Calculated properties

AlLaSiO5 (No. 15)
functional: AM05
remark: doubtful: it includes the strain energy of another functional's geometry
ΔE_f: -3.1 eV/atom

Pb3HgSe4 (P4/mmm)
functional: GGA-PBEsol
average DOS within approximately ±0.2 eV of the Fermi level: 0.170 states/eV per atom